Simulation summary

Within optB88-vdW, the Te_As defect (site 4 of 4) in In3Ga3As4Sb2 in No. 6 (1/8 substitution) (remark: doubtful: it includes the strain energy of another functional's geometry) is found to have a substitution energy E_sub of 0.1 eV.

The Mn_Ti defect in TiRhAs in No. 157 (1/9 substitution) was studied in HSE06 hybrid DFT, where its substitution energy E_sub equals 1.4 eV.

The Au_Ag defect in SrScAg2 in No. 123 (1/16 substitution) was studied in TM (remark: doubtful: it includes the strain energy of another functional's geometry), where its substitution energy E_sub equals -1.0 eV.

The Cu_Ga defect in Mg2Zn3Ga4 in No. 69 (1/16 substitution) was studied in r2SCAN meta-GGA, where its substitution energy E_sub equals -0.2 eV.

Within GGA-PBEsol, the Tl_Al defect in Ag7Al in No. 225 (1/4 substitution) is found to have a substitution energy E_sub of 0.6 eV.

Within HSE06 hybrid DFT, the Te_S defect in GaPSSe3 in No. 1 (1/6 substitution) is found to have a substitution energy E_sub of 0.7 eV.

Within r²SCAN+SOC, Cd substituting for Zr in ZrTe in P-6m2 (1 in 18) (remark: doubtful: it includes the strain energy of another functional's geometry) is found to have a substitution energy E_sub of 2.8 eV.

Within HSE06 hybrid DFT, the Sb_Ti defect in TiCr2 in No. 227 (1/8 substitution) is found to have a substitution energy E_sub of 0.2 eV.

Within r2SCAN meta-GGA, the Sn_Co defect in PtCoO2 delafossite (1/7 substitution) is found to have a substitution energy E_sub of 1.3 eV.

Bi substituting for Sb (8-fold site) in RbSb in P21/c (1 in 16) was studied in HSE06 hybrid DFT, where its substitution energy E_sub equals 0.2 eV.

The Se_I defect (2-fold site) in Cs2CaI4 in No. 139 (1/20 substitution) was studied in SevenNet-l3i5 (machine-learned potential), where its substitution energy E_sub equals 1.8 eV.

The Si_Sn defect in MgAg2SnTe4 in No. 82 (1/5 substitution) was studied in PET-MAD-S 1.6+D3(BJ) (machine-learned potential), where its substitution energy E_sub equals 0.4 eV.

Within vdW-DF-cx, the Zn_Au defect in AuCu4Sn3 in No. 25 (1/4 substitution) (remark: doubtful: it includes the strain energy of another functional's geometry) is found to have a substitution energy E_sub of 0.0 eV.

The In_Sc defect in Sc2BiSe in No. 166 (1/14 substitution) was studied in HSE06 hybrid DFT, where its substitution energy E_sub equals 2.3 eV.

Within HSE06 hybrid DFT, the Pt_Pd defect in Pd2Cu13 in No. 2 (1/4 substitution) is found to have a substitution energy E_sub of -0.1 eV.

Within HSE06 hybrid DFT, the C_O defect (site 3 of 3) in Ru2O5 in No. 15 (1/20 substitution) is found to have a substitution energy E_sub of 3.9 eV.

The Sn_In defect in TiAgZnIn in No. 99 (1/8 substitution) was studied in WC (remark: doubtful: it includes the strain energy of another functional's geometry), where its substitution energy E_sub equals 0.0 eV.

The Sn_As defect in AsNbO4 in No. 2 (1/6 substitution) was studied in r2SCAN meta-GGA (remark: doubtful: it includes the strain energy of another functional's geometry), where its substitution energy E_sub equals 0.7 eV.

Within r2SCAN meta-GGA, the Nb_Mo defect in D019 MoCo3 in No. 194 (1/6 substitution) is found to have a substitution energy E_sub of -0.6 eV.

Within PET-OMat-S+D3(BJ) (machine-learned potential), the Sn_As defect (site 1 of 3) in In2Ga3As3Sb2 in No. 8 (1/9 substitution) is found to have a substitution energy E_sub of 0.8 eV.

Within MACE-MPA-0 (machine-learned potential), the Li_Ga defect (site 2 of 3) in Ba2In3Ga4Sn in No. 21 (1/12 substitution) is found to have a substitution energy E_sub of 0.0 eV.

The Hg_Tl defect (6-fold site) in Nb2Tl5S4Cl9 in No. 71 (1/10 substitution) was studied in GGA-PBEsol, where its substitution energy E_sub equals 1.7 eV.

Within HSE06 hybrid DFT, the Ga_In defect in double perovskite Ca2OsInO6 (1/4 substitution) (remark: not the ground state) is found to have a substitution energy E_sub of -0.5 eV.

Within r2SCAN meta-GGA, the Sb_Se defect in ordered Mg0.25Cd0.75Se in No. 215 (1/16 substitution) is found to have a substitution energy E_sub of 2.9 eV.